First-principles data

hybrid DFT (HSE06) predicts that Si substituting for Ge in Ca2PtGe3 in P6/mmm (1 in 12) (remark: doubtful: it includes the strain energy of another functional's geometry) has a substitutional energy of 0.0 eV. hybrid DFT (HSE06) gives Sb substituting for Ge in BaMg2Zn2Ge2 in R-3m (1 in 8) a density of states within about 0.4 eV of the Fermi energy of 0.192 states/eV per atom. hybrid DFT (HSE06) predicts that a silver atom occupying an indium lattice site in rhombohedral InPdPtLa in R3m, rhombohedral (1 in 8) has a density of states within about 0.4 eV of the Fermi energy of 0.398 states/eV per atom. HISS predicts that a (1 1 0) slab of cubic AlCoFe2 in F-43m, cubic (8.0 Å film) (remark: doubtful: the cells may be in different spin or electronic states, so their differences needn't come from the stated change) has a WF of 4.9 eV. DFT (r2SCAN) gives a (1 1 0) slab of tetragonal MgCa4 in P-421c, tetragonal (19.9 Å film) a mean NN distance of 3.409 Å, a slab thickness between the outermost nuclei of 18.35 Å and a minimum nearest-neighbour distance of 3.342 Å. DFT (r2SCAN) predicts that a neutral oxygen vacancy defect (site 5 of 5) in triclinic H2CuSeO5 in P-1, triclinic (36-atom cell) has a cell spin magnetic moment of 4 Bohr magnetons and a highest spin moment of any atom of 0.743 Bohr magnetons. r²SCAN+rVV10 gives the (110) surface of Zr2CrZn in P4/mmm (11.5 Å film) a magnetic moment per atom of 0.4 μB/atom. rMS-RPBEl gives a neutral cobalt vacancy defect in hexagonal Co3Ru3Mo2 in P-6m2, hexagonal (24-atom cell) a density of states within about 0.4 eV of the Fermi energy of 0.924 states/eV per atom. DFT (r2SCAN) predicts that a (0 0 1) slab of monoclinic GaTaO4 (gallium orthotantalate) in C2/m, monoclinic (6.4 Å film) has a conduction band minimum below the vacuum level of 2.7 eV. SevenNet-l3i5 (machine-learned potential) predicts that tetragonal NiPdCo3Fe5 in P4mm, tetragonal has a Hill-averaged shear modulus GH of 64.77 GPa, a VRH Young's modulus of 170.5 GPa, a c11 of 217.2 GPa, a c12 of 94.44 GPa, a c13 of 145.8 GPa and a c33 of 186.0 GPa. rev-vdW-DF2 predicts that a slab model of the (110) surface of W5As4 (about 14 Å thick, with Sb for the outermost As) has a computed Eg of 0.0 eV. DFT (r2SCAN) predicts that the (001) surface of Li2Cu2TiS4 in I-42m (22.5 Å film) has a valence band maximum below the vacuum level of 3.9 eV. hybrid DFT (HSE06) predicts that a (11-20) slab of hexagonal CoRu7 in P-6m2, hexagonal (6.7 Å film) (remark: doubtful) has a WF of 4.4 eV. DFT (r2SCAN) gives monoclinic Ca5As4P4 in C2/m, monoclinic a directionally averaged hole effective mass (harmonic mean) of 0.597 m0. DFT (r2SCAN) predicts that a (11-20) slab of hexagonal PdScSi in P-6m2, hexagonal (4.2 Å film) has a WF of 4.1 eV. SOGGA gives a titanium atom occupying an indium lattice site in β-indium(II) selenide (1 in 16) (remark: doubtful: it includes the strain energy of another functional's geometry) a substitutional energy of 0.4 eV. hybrid DFT (HSE06) gives the (010) surface of CdSnAsSb in Cc (9.0 Å film) a computed smallest valence-to-conduction band gap at the same k-point of 1.296 eV. DFT-PBEsol gives the (100) surface of CaB2C2 in I4/mcm (10.7 Å film) a computed Eg of 1.2 eV. DFT (r2SCAN) predicts that a (0 0 1) slab of monoclinic wolframite-type cupric tungstate in P2/c, monoclinic (5.0 Å film) (remark: not the ground state) has a surface energy per unit area of 0.8 J/m2. DFT-PBEsol gives a neutral Ti vacancy in Ti2W in P-3m1 (27-atom cell) a density of states within about 0.4 eV of the Fermi energy of 1.375 states/eV per atom. rev-vdW-DF2 gives a lutetium atom occupying a ruthenium lattice site in modified-fluorite ruthenium oxide (1 in 8) a density of states within about 0.4 eV of the Fermi energy of 0.621 states/eV per atom. DFT-PBEsol gives a copper atom occupying a platinum lattice site in tetragonal PtCo2Ir in P4/nmm, tetragonal (1 in 8) a density of states within about 0.4 eV of the Fermi energy of 1.410 states/eV per atom, a near-EF spin polarization of -12.34 %, a cell spin magnetic moment of 25.69 Bohr magnetons and a highest spin moment of any atom of 1.711 Bohr magnetons. hybrid DFT (HSE06) predicts that a nickel atom occupying a platinum lattice site (site 1 of 2) in cubic Al16Pt7Ti6 in Fm-3m, cubic (1 in 7) has a substitutional energy of 1.3 eV. hybrid DFT (HSE06) gives neutral antisite aluminum on the magnesium sublattice in cubic Al4MgCa in F-43m, cubic (48-atom cell, from the pure elements) (remark: doubtful: it includes the strain energy of another functional's geometry) an energy of formation of 0.7 eV. r²SCAN+SOC predicts that a neutral Al vacancy (site 1 of 6) in Ta2NbNi3Al6 in Cm (36-atom cell, from the pure elements) (remark: doubtful: it includes the strain energy of another functional's geometry) has an energy of formation of 2.0 eV. mBEEF predicts that monoclinic Pb7Ge5O16 in Pm, monoclinic (remark: doubtful: it includes the strain energy of another functional's geometry) has a mixing enthalpy with respect to P42/mbc Pb3O4 and P42/mbc Ge3O4 of 154.1 meV/atom. hybrid DFT (HSE06) predicts that Zr6FeAs2 in P-62m has a computed Eg of 0.0 eV. DFT-PBEsol gives monoclinic ordered Mg0.25Cd0.25Zn0.5Se in Cm, monoclinic an electron effective mass m* of 0.10 m0. r²SCAN+D3(BJ) gives monoclinic PtVS2Se2 in C2/m, monoclinic a lattice parameter a of 12.39 Å, a unit-cell parameter b of 3.499 Å, a c-axis lattice parameter of 12.26 Å, a volumetric mass density of 6.701 g/cm³, a mean NN distance of 2.392 Å and a lattice parameter β (conventional cell) of 119.1 deg. hybrid DFT (HSE06) predicts that a neutral Li interstitial in Al5As4Sb in Imm2 (30-atom cell, from the pure elements) has an energy of formation of 0.6 eV. DFT (r2SCAN) gives a (10-10) slab of trigonal Pt2ScLaGe2 in P-3m1, trigonal (15.1 Å film) a density of states within about 0.2 eV of the Fermi energy of 0.462 states/eV per atom. hybrid DFT (HSE06) predicts that the (100) surface of Na2AgAsS4 in I-4 (10.5 Å film) has a conduction band minimum below the vacuum level of 3.6 eV.